Calculated properties

We ran r2SCAN+rVV10 with dielectric-dependent hybrid r2SCAN band edges on F-43m GaP (100) covered by F-43m ZnSe (100), fit 2 (remark: this method missed its lab check) and found that its CBO (ZnSe − GaP) is 0.13 eV.